formula & system & functional & remark & thermochemical reaction threshold ΔE(0 K) [eV] \\
\hline
gas-phase EI fragmentation InO(OH) + e⁻ → [In(OH)]⁺ + O + 2e⁻ & - & ωB97M-V//ωB97X-D3(BJ) & not checked against measurements & 11.33 \\
the gas-phase ion-pair formation e⁻ + SbOCl → SbO⁺ + Cl⁻ + e⁻ & - & r2SCAN-D4//ωB97X-D3(BJ) & not checked against measurements & 8.12 \\
the gas-phase dissociative ionization e⁻ + LaCl2I → LaClI⁺ + Cl + 2 e⁻ & - & B2GP-PLYP-D3(BJ)//ωB97X-D3(BJ) & not checked against measurements & 11.12 \\
gas-phase DEA reaction OsOCl$_4$ + e⁻ → OsOCl$_3$⁻ + Cl & - & ωB97M-V//ωB97X-D3(BJ) & not checked against measurements; far from the other functionals & -1.22 \\
gas-phase EI fragmentation IrHF + e⁻ → [IrH]⁺ + F + 2e⁻ & - & ωB97M-V//ωB97X-D3(BJ) & not checked against measurements; a ground state's spin is unsure & 12.80 \\
the gas-phase dissociative electron attachment e⁻ + AlCl2(NSi2H6) → AlCl(NSi2H6)⁻ + Cl & - & ωB97M-V//ωB97X-D3(BJ) & not checked against measurements & 2.81 \\
F⁻ production by DEA to gas-phase CHF$_2$CF$_2$CH$_2$F with CHF$_2$CF$_2$CH$_2$ as the neutral fragment & parent molecule: 1,1,2,2,3-pentafluoropropane & r2SCAN-D4//ωB97X-D3(BJ) & not checked against measurements & 1.21 \\
gas-phase ion-pair formation e⁻ + NiCl2(OMe2) → NiCl(OMe2)⁺ + Cl⁻ + e⁻ & - & B2GP-PLYP-D3(BJ)//ωB97X-D3(BJ) & not checked against measurements & 7.42 \\
gas-phase dissociative ionization e⁻ + CMe → C + CH3⁺ + 2 e⁻ & - & r2SCAN-D4//ωB97X-D3(BJ) & not checked against measurements & 13.79 \\
the gas-phase ion-pair formation e⁻ + CHF2CN → CHF2⁺ + CN⁻ + e⁻ & parent molecule: difluoroacetonitrile & CCSD(T)//ωB97X-D3(BJ) & not checked against measurements & 9.60 \\
O⁻ production by DEA to gas-phase TeO$_2$(OH) with TeO(OH) as the neutral fragment & - & PBE0-D3(BJ)//ωB97X-D3(BJ) & not checked against measurements & 1.13 \\
electron-induced heterolysis GeCl(NH$_2$)$_2$ → GeCl(NH$_2$)⁺ + NH$_2$⁻ in the gas phase & - & B2GP-PLYP-D3(BJ)//ωB97X-D3(BJ) & not checked against measurements & 10.25 \\
the gas-phase dissociative electron attachment e⁻ + PtCl3 → PtCl2⁻ + Cl & - & PBE0-D3(BJ)//ωB97X-D3(BJ) & not checked against measurements & -1.49 \\
gas-phase dissociative electron attachment e⁻ + Ti(NMe2)2(OH) → Ti(NMe2)(OH) + NMe2⁻ & - & ωB97M-V//ωB97X-D3(BJ) & not checked against measurements & 3.05 \\
dissociative electron capture by gaseous TeO(OH) to form the TeO⁻ anion and neutral OH & - & ωB97M-V//ωB97X-D3(BJ) & not checked against measurements & 0.99 \\
the gas-phase dissociative electron attachment e⁻ + CrOF2 → CrOF + F⁻ & - & CCSD(T)//ωB97X-D3(BJ) & not checked against measurements; some of this molecule's thresholds have a large triples correction & 1.72 \\
gas-phase ion-pair formation e⁻ + Rh(Me-amd)(CO) → Rh(Me-amd)⁻ + CO⁺ + e⁻ & Me-amd: N,N'-dimethylacetamidinato & B2GP-PLYP-D3(BJ)//ωB97X-D3(BJ) & not checked against measurements; a ground state's spin is unsure & 16.39 \\
gas-phase dissociative ionization e⁻ + Ga(vinyl)2 → Ga(vinyl)⁺ + C2H3 + 2 e⁻ & - & B2GP-PLYP-D3(BJ)//ωB97X-D3(BJ) & not checked against measurements & 9.65 \\
reaction CF$_3$SH(g) + e⁻ → CF$_2$SH⁺(g) + F⁻(g) + e⁻ & parent molecule: trifluoromethanethiol & CCSD(T)//ωB97X-D3(BJ) & not checked against measurements & 9.45 \\
gas-phase electron-impact dissociative ionization Ni(PH$_3$) + e⁻ → Ni⁺ + PH$_3$ + 2e⁻ & - & B2GP-PLYP-D3(BJ)//ωB97X-D3(BJ) & not checked against measurements & 9.68 \\
gas-phase electron-impact dissociative ionization e + FeCl$_2$(CO)$_4$ → FeCl$_2$(CO)$_3$⁺ + CO + 2e & - & B2GP-PLYP-D3(BJ)//ωB97X-D3(BJ) & not checked against measurements; a ground state's spin is unsure & 9.52 \\
the gas-phase ion-pair formation e⁻ + 4-ClC6H4NH2 → C6H5ClN⁺ (SMILES [NH]c1ccc(Cl)cc1) + H⁻ + e⁻ & parent molecule: 4-chloroaniline & B2GP-PLYP-D3(BJ)//ωB97X-D3(BJ) & not checked against measurements & 11.13 \\
appearance of Lu⁺ from gas-phase LuH under electron impact (co-products: H + 2 e⁻) & - & B2GP-PLYP-D3(BJ)//ωB97X-D3(BJ) & not checked against measurements & 8.22 \\
gas-phase dissociative electron attachment e⁻ + AlHPh → AlH + Ph⁻ & - & r2SCAN-D4//ωB97X-D3(BJ) & not checked against measurements & 1.66 \\
the gas-phase dissociative electron attachment e⁻ + Ga(O2CH)3 → Ga(O2CH)2 + O2CH⁻ & - & B2GP-PLYP-D3(BJ)//ωB97X-D3(BJ) & not checked against measurements & 1.17 \\
process BH$_2$(OH)(g) + e⁻ → BH(OH)(g) + H⁺(g) + 2e⁻ & - & ωB97M-V//ωB97X-D3(BJ) & not checked against measurements & 17.91 \\
gas-phase ion-pair formation e⁻ + Al(SiMe3)Cl2 → Al(SiMe3)Cl⁺ (rearranged) + Cl⁻ + e⁻ & - & ωB97M-V//ωB97X-D3(BJ) & not checked against measurements; unsure, as CCSD(T) disagrees & 7.12 \\
process FeH$_2$(CO)$_4$(g) + e⁻ → FeH(CO)$_4$(g) + H⁺(g) + 2e⁻ & - & ωB97M-V//ωB97X-D3(BJ) & not checked against measurements & 16.21 \\
gas-phase ion-pair dissociation e⁻ + C$_2$F$_5$CH=CH$_2$ → CF$_3$CFCHCH$_2$⁺ + F⁻ + e⁻ & parent molecule: 3,3,4,4,4-pentafluoro-1-butene & PBE0-D3(BJ)//ωB97X-D3(BJ) & not checked against measurements & 9.51 \\
appearance of Cd⁺ from gas-phase CdBr under electron impact (co-products: Br + 2 e⁻) & - & PBE0-D3(BJ)//ωB97X-D3(BJ) & not checked against measurements & 10.37 \\
gas-phase dissociative ionization e⁻ + Pd(allyl)F → PdF + allyl⁺ + 2 e⁻ & - & ωB97M-V//ωB97X-D3(BJ) & not checked against measurements; unsure, as CCSD(T) disagrees & 10.54 \\
gas-phase EI fragmentation RhF(CO)$_3$ + e⁻ → [Rh(CO)$_3$]⁺ + F + 2e⁻ & - & r2SCAN-D4//ωB97X-D3(BJ) & not checked against measurements & 12.03 \\